Computed values

[r2SCAN+rVV10] PuOCl2 (space group Immm, No. 71): magnetisation = 0.50 T
[r²SCAN] Hf6Co5Ir (space group Immm, No. 71): magnetisation = 0.34 T, spin polarisation at Fermi level = 62 %
[r²SCAN] Ni3Pt7Cu2 (space group Fmmm, No. 69): magnetisation = 0.31 T, spin polarisation at Fermi level = -35 %
[r²SCAN] Co5Ir2 (space group C2/m, No. 12): magnetisation = 1.59 T, spin polarisation at Fermi level = -65 %
[r2SCAN+U] Na2AgNiF6 (space group P2_1/c, No. 14): magnetisation = 0.093 T
[r²SCAN] VNi4Pd (space group F-43m, No. 216): magnetisation = 0.14 T, spin polarisation at Fermi level = -15 %
[r2SCAN+rVV10] NpIClF (space group R3m, No. 160): magnetisation = 0.44 T
[r²SCAN] Ac2PaN4 (space group Pbam): magnetisation = 0.073 T, spin polarisation at Fermi level = -56 %
[r²SCAN] MgV3O9 (space group C2/c, No. 15): magnetisation = 0.056 T
[r²SCAN] Sr8ZnSn2 (space group C2/m): magnetisation = 0.049 T, spin polarisation at Fermi level = 65 %
[r2SCAN+rVV10] Cs2Ac2PaS6 (space group C2/m, No. 12): magnetisation = 0.030 T
[r2SCAN+U] Ni3CoF8 (space group C222): magnetisation = 0.39 T
[r2SCAN+U+rVV10] Cu2MoBr6 (space group C2/m, No. 12): magnetisation = 0.050 T, spin polarisation at Fermi level = -100 %
[r²SCAN] MgHf3Co8 (space group P3m1, No. 156): magnetisation = 0.73 T, spin polarisation at Fermi level = -46 %
[r2SCAN+U+rVV10] Rb6VCl8 (space group Fm-3m, No. 225): magnetisation = 0.066 T
[r2SCAN+U] Li6CuB4O10 (space group P1, No. 1): magnetisation = 0.060 T
[r²SCAN] Y3Ag2In4 (space group C2/m, No. 12): magnetisation = 0.041 T, spin polarisation at Fermi level = 26 %
[r²SCAN] Co2Pd6Cu (space group Fmmm, No. 69): magnetisation = 0.54 T, spin polarisation at Fermi level = -29 %
[r2SCAN+U] CoSc2IrO8 (space group Cmmm, No. 65): magnetisation = 0.17 T, spin polarisation at Fermi level = -89 %
[r2SCAN+U+rVV10] CuSb2Xe2F16 (space group P2_1/c, No. 14): magnetisation = 0.033 T
[r²SCAN] TiNi5 (space group Cmmm, No. 65): magnetisation = 0.23 T, spin polarisation at Fermi level = -56 %
[r²SCAN] ZrCo5 (space group P6/mmm): magnetisation = 1.12 T, spin polarisation at Fermi level = -58 %
[r²SCAN] Sc5InGa3 (space group P63/mcm): magnetisation = 0.053 T, spin polarisation at Fermi level = 27 %
[r²SCAN] BaY(BO3)2 (space group C2/c): magnetisation = 0.087 T, spin polarisation at Fermi level = -99 %